Calculated properties

[B3LYP-D4/C-PCM with no outer waters] uncharged aqueous species [TaF3(OH)2(H2O)], octahedral, singlet: oxygen–hydrogen bond length for the most positive hydrogen = 0.973 Å, ZPVE = 146.2 kJ mol⁻¹, number of atoms coordinated to Ta = 6
[B3LYP-D4/C-PCM with no outer waters] [Bi(OH)2(H2O)4]⁺ cation in water, roughly octahedral, singlet: oxygen–hydrogen bond length for the most positive hydrogen = 0.972 Å, ZPVE = 312.6 kJ mol⁻¹, number of atoms coordinated to Bi = 6
[B3LYP-D4/C-PCM with no outer waters] uncharged aqueous species [Ti(C3H3O4)2(OH)2(H2O)], distorted octahedral, singlet, ligand bound by 3 carboxyl O, protonated at carboxyl O ×2; ligand, in any protonation state: malonate: oxygen–hydrogen bond length for the most positive hydrogen = 0.979 Å, ZPVE = 480.8 kJ mol⁻¹, number of atoms coordinated to Ti = 6
[B3LYP-D4/C-PCM with no outer waters] aqueous [As(C3H3O4)(OH)2], trigonal pyramidal, singlet, ligand bound by 1 carboxyl O, protonated at carboxyl O; ligand, in any protonation state: malonate: oxygen–hydrogen bond length for the most positive hydrogen = 0.974 Å, ZPVE = 242.8 kJ mol⁻¹, number of atoms coordinated to As = 3
[B3LYP-D4/C-PCM with no outer waters] aqueous [Cd(C2H8N2)(H2O)4]²⁺ ion, octahedral, singlet, ligand bound by 2 amine N; ligand, in any protonation state: ethylenediamine: oxygen–hydrogen bond length for the most positive hydrogen = 0.971 Å, ZPVE = 549.3 kJ mol⁻¹, number of atoms coordinated to Cd = 6
[B3LYP-D4/C-PCM with no outer waters] aqueous [Ti(C4H6NO4)(OH)3(H2O)], distorted octahedral, singlet, ligand bound by 1 amine N and 1 carboxyl O, protonated at carboxyl O; ligand, in any protonation state: L-aspartate: oxygen–hydrogen bond length for the most positive hydrogen = 0.974 Å, ZPVE = 466.1 kJ mol⁻¹, number of atoms coordinated to Ti = 6
[B3LYP-D4/C-PCM with no outer waters] uncharged aqueous species [NbOCl(OH)2(H2O)2], distorted octahedral, singlet: oxygen–hydrogen bond length for the most positive hydrogen = 0.972 Å, ZPVE = 204.8 kJ mol⁻¹, number of atoms coordinated to Nb = 6
[B3LYP-D4/C-PCM with no outer waters] aqueous [Ru(NH3)3(H2O)3]³⁺ ion, octahedral, doublet: oxygen–hydrogen bond length for the most positive hydrogen = 0.974 Å, ZPVE = 515.1 kJ mol⁻¹, number of atoms coordinated to Ru = 6
[B3LYP-D4/C-PCM with no outer waters] uncharged aqueous species [MoF5(H2O)], octahedral, doublet: oxygen–hydrogen bond length for the most positive hydrogen = 0.975 Å, ZPVE = 92.1 kJ mol⁻¹, number of atoms coordinated to Mo = 6
[B3LYP-D4/C-PCM with no outer waters] aqueous [CrCl(OH)2(H2O)3], octahedral, quartet: oxygen–hydrogen bond length for the most positive hydrogen = 0.973 Å, ZPVE = 267.3 kJ mol⁻¹, number of atoms coordinated to Cr = 6
[B3LYP-D4/C-PCM with no outer waters] C4H3O4⁻(aq), singlet, protonated at carboxyl O; ligand, in any protonation state: maleate: oxygen–hydrogen bond length for the most positive hydrogen = 0.976 Å, ZPVE = 181.4 kJ mol⁻¹
[B3LYP-D4/C-PCM with no outer waters] aqueous [VO(C6H5O2)(OH)(H2O)2]⁺, distorted octahedral, singlet, ligand bound by 1 phenolic O and 1 phenolic OH, protonated at coordinated phenolic O; ligand, in any protonation state: catecholate: oxygen–hydrogen bond length for the most positive hydrogen = 0.973 Å, ZPVE = 437.6 kJ mol⁻¹, number of atoms coordinated to V = 6
[B3LYP-D4/C-PCM with no outer waters] uncharged aqueous species [Sb(SO4)(OH)(H2O)2], seesaw, singlet, ligand bound by 1 sulfuryl O; ligand, in any protonation state: sulfate: oxygen–hydrogen bond length for the most positive hydrogen = 0.975 Å, ZPVE = 210.7 kJ mol⁻¹, number of atoms coordinated to Sb = 4
[B3LYP-D4/C-PCM with no outer waters] uncharged aqueous species [HfCl(OH)3(H2O)2], distorted octahedral, singlet: oxygen–hydrogen bond length for the most positive hydrogen = 0.971 Å, ZPVE = 222.0 kJ mol⁻¹, number of atoms coordinated to Hf = 6
[B3LYP-D4/C-PCM with no outer waters] aqueous [Cr(C2H3N3)(OH)(H2O)4]²⁺ ion, octahedral, quartet, ligand bound by 1 ring N, protonated at ring N; ligand, in any protonation state: 1,2,4-triazole: oxygen–hydrogen bond length for the most positive hydrogen = 0.973 Å, ZPVE = 462.4 kJ mol⁻¹, number of atoms coordinated to Cr = 6
[B3LYP-D4/C-PCM with no outer waters] aqueous [Au(C3H3O4)(OH)]⁻, linear, singlet, ligand bound by 1 carboxyl O, protonated at carboxyl O; ligand, in any protonation state: malonate: oxygen–hydrogen bond length for the most positive hydrogen = 1.018 Å, ZPVE = 204.2 kJ mol⁻¹, number of atoms coordinated to Au = 2
[B3LYP-D4/C-PCM with no outer waters] [Zn(C2O4)(OH)(H2O)2]- in aqueous media, distorted trigonal bipyramidal, singlet, ligand bound by 2 carboxyl O; ligand, in any protonation state: oxalate: oxygen–hydrogen bond length for the most positive hydrogen = 0.971 Å, ZPVE = 226.7 kJ mol⁻¹, number of atoms coordinated to Zn = 5
[B3LYP-D4/C-PCM with no outer waters] [AlCl2(H2O)4]⁺ cation in water, octahedral, singlet (remark: a structure keeps a stray imaginary mode): oxygen–hydrogen bond length for the most positive hydrogen = 0.973 Å, ZPVE = 270.8 kJ mol⁻¹, number of atoms coordinated to Al = 6
[B3LYP-D4/C-PCM with no outer waters] aqueous [Sn(NH3)(H2O)5]²⁺ ion, distorted pentagonal pyramidal, singlet: oxygen–hydrogen bond length for the most positive hydrogen = 0.971 Å, ZPVE = 413.9 kJ mol⁻¹, number of atoms coordinated to Sn = 6
[B3LYP-D4/C-PCM with no outer waters] [MoF5(H2O)]- in aqueous media, octahedral, triplet: oxygen–hydrogen bond length for the most positive hydrogen = 0.973 Å, ZPVE = 89.7 kJ mol⁻¹, number of atoms coordinated to Mo = 6
[B3LYP-D4/C-PCM with no outer waters] aqueous [Zn(C4H4O4)(H2O)5], octahedral, singlet, ligand bound by 1 carboxyl O; ligand, in any protonation state: succinate: oxygen–hydrogen bond length for the most positive hydrogen = 0.971 Å, ZPVE = 543.2 kJ mol⁻¹, number of atoms coordinated to Zn = 6
[B3LYP-D4/C-PCM with no outer waters] aqueous [Au(C2H3N3)(OH)(H2O)2]²⁺ ion, square planar, singlet, ligand bound by 1 ring N, protonated at ring N; ligand, in any protonation state: 1,2,4-triazole: oxygen–hydrogen bond length for the most positive hydrogen = 0.979 Å, ZPVE = 335.0 kJ mol⁻¹, number of atoms coordinated to Au = 4
[B3LYP-D4/C-PCM with no outer waters] uncharged aqueous species [Pb(NO3)2(H2O)2], roughly pentagonal pyramidal, singlet, ligand bound by 4 O; ligand, in any protonation state: nitrate (remark: a structure keeps a stray imaginary mode): oxygen–hydrogen bond length for the most positive hydrogen = 0.972 Å, ZPVE = 203.3 kJ mol⁻¹, number of atoms coordinated to Pb = 6
[B3LYP-D4/C-PCM with no outer waters] aqueous [In(C2HO4)(H2O)6]²⁺, pentagonal bipyramidal, singlet, ligand bound by 1 carboxyl O, protonated at carboxyl O; ligand, in any protonation state: oxalate: oxygen–hydrogen bond length for the most positive hydrogen = 0.974 Å, ZPVE = 492.5 kJ mol⁻¹, number of atoms coordinated to In = 7
[B3LYP-D4/C-PCM with no outer waters] uncharged aqueous species [Co(C4H5NO4)(H2O)3], octahedral, quartet, ligand bound by 1 amine N and 2 carboxyl O; ligand, in any protonation state: iminodiacetate: oxygen–hydrogen bond length for the most positive hydrogen = 0.971 Å, ZPVE = 455.6 kJ mol⁻¹, number of atoms coordinated to Co = 6
[B3LYP-D4/C-PCM with no outer waters] uncharged aqueous species [GeCl(OH)3], tetrahedral, singlet: oxygen–hydrogen bond length for the most positive hydrogen = 0.973 Å, ZPVE = 107.8 kJ mol⁻¹, number of atoms coordinated to Ge = 4
[B3LYP-D4/C-PCM with no outer waters] [La(C2O4)(H2O)7]⁺ cation in water, capped square antiprismatic, singlet, ligand bound by 2 carboxyl O; ligand, in any protonation state: oxalate: oxygen–hydrogen bond length for the most positive hydrogen = 0.970 Å, ZPVE = 496.4 kJ mol⁻¹, number of atoms coordinated to La = 9
[B3LYP-D4/C-PCM with no outer waters] aqueous [Ba(C2O4)(H2O)8], tricapped trigonal prismatic, singlet, ligand bound by 1 carboxyl O; ligand, in any protonation state: oxalate: oxygen–hydrogen bond length for the most positive hydrogen = 0.970 Å, ZPVE = 559.4 kJ mol⁻¹, number of atoms coordinated to Ba = 9
[B3LYP-D4/C-PCM with no outer waters] uncharged aqueous species [Ca(C2O4)(H2O)6], dodecahedral, singlet, ligand bound by 2 carboxyl O; ligand, in any protonation state: oxalate: oxygen–hydrogen bond length for the most positive hydrogen = 0.969 Å, ZPVE = 437.1 kJ mol⁻¹, number of atoms coordinated to Ca = 8
[B3LYP-D4/C-PCM with no outer waters] aqueous [Ru(C3H4N2)(H2O)5]³⁺ ion, octahedral, doublet, ligand bound by 1 ring N, protonated at ring N; ligand, in any protonation state: imidazole: oxygen–hydrogen bond length for the most positive hydrogen = 0.975 Å, ZPVE = 534.5 kJ mol⁻¹, number of atoms coordinated to Ru = 6
[B3LYP-D4/C-PCM with no outer waters] [Co(OH)2(H2O)4]⁺ cation in water, octahedral, singlet: oxygen–hydrogen bond length for the most positive hydrogen = 0.973 Å, ZPVE = 339.6 kJ mol⁻¹, number of atoms coordinated to Co = 6
[B3LYP-D4/C-PCM with no outer waters] aqueous [Ru(C3H4N2)(H2O)5]²⁺ ion, octahedral, singlet, ligand bound by 1 ring N, protonated at ring N; ligand, in any protonation state: pyrazole: oxygen–hydrogen bond length for the most positive hydrogen = 0.972 Å, ZPVE = 525.9 kJ mol⁻¹, number of atoms coordinated to Ru = 6